DFT results

wurtzite SiGe [P63mc] by MACE-MPA-0 (machine-learned potential) → E − E(Pm) 16.61 meV per atom